First-principles data

Cu2CdSiSe4 (I-42m), N replacing Se, 1 of 16 replaced; SevenNet-l3i5 (machine-learned potential); substitutional energy 1.4 eV
intermetallic MgZrPtAg (F-43m), Ti replacing Zr, 1 of 8 replaced; r²SCAN+SOC (remark: doubtful: it includes the strain energy of another functional's geometry); substitutional energy 0.4 eV
beta-yttrium disilicate (C2/m), Hf replacing Y, 1 of 6 replaced; PBEsol; substitutional energy 2.7 eV
Cr2MoVO6 (R3), Au substituting for Cr (site 2 of 2), 1 in 8; r2SCAN (remark: doubtful: it includes the strain energy of another functional's geometry); substitutional energy 4.9 eV
Ca3SiO (Imma), K replacing Ca (11-fold site), 1 of 18 replaced; HSE06; substitutional energy 2.2 eV
ordered In0.25Al0.75P (P-4m2), Ga replacing Al (site 1 of 2), 1 of 12 replaced; HSE06; substitutional energy 0.5 eV
ScTiCu4GaAl (P4/mmm), Sn replacing Al, 1 of 4 replaced; GAM (remark: doubtful: it includes the strain energy of another functional's geometry); substitutional energy 0.3 eV
intermetallic V2CoPd (P4/mmm), Cd replacing Pd, 1 of 8 replaced; SG4 (remark: doubtful: it includes the strain energy of another functional's geometry); substitutional energy 1.3 eV
intermetallic Sr2MgIn7 (P-4m2), Sn replacing In (site 2 of 5), 1 of 28 replaced; PET-OMat-S (machine-learned potential); substitutional energy 0.1 eV
hafnium trisulfide (HfS3) (P2_1/m), Ga replacing S (site 2 of 3), 1 of 24 replaced; r²SCAN+D3(BJ); substitutional energy 1.5 eV
RuTlOCl4, Se substituting for Cl in a sheet, 1 in 16; HSE06 (remark: doubtful: it includes the strain energy of another functional's geometry); substitutional energy 0.7 eV
Ca4BiTe2I (I4/mmm), Sn replacing Bi, 1 of 4 replaced; PBEsol (remark: doubtful); substitutional energy 1.5 eV
intermetallic ScPt2Ag (I4/mmm), Hf replacing Sc, 1 of 8 replaced; PET-MAD-S 1.6 (machine-learned potential); substitutional energy 0.1 eV
ordered TiW0.5Mo0.5Se4 (Imm2), Pb replacing Ti, 1 of 4 replaced; MACE-MPA-0 (machine-learned potential) (remark: doubtful: it includes the strain energy of another functional's geometry); substitutional energy 3.7 eV
intermetallic Mg3CrPt12 (P4/mmm), Zn replacing Mg (site 1 of 2), 1 of 6 replaced; r2SCAN; substitutional energy 1.0 eV
strontium hafnium nitride SrHf3N4 (P6_3/mmc), O replacing N (6-fold site), 1 of 24 replaced; PBEsol; substitutional energy -1.3 eV